compound	system	functional	remark	core-level Te 3d binding-energy shift (relative to the perfect crystal) [eV]
cubic CdTe	As_{Te}-Hᵢ pair, charge 0, atom: Te with 4 Cd at 2.78 to 2.86 Å, 3.8 Å from the defect	PBEsol ΔSCF on r²SCAN geometries	such values missed their lab check, which had only other elements	0.12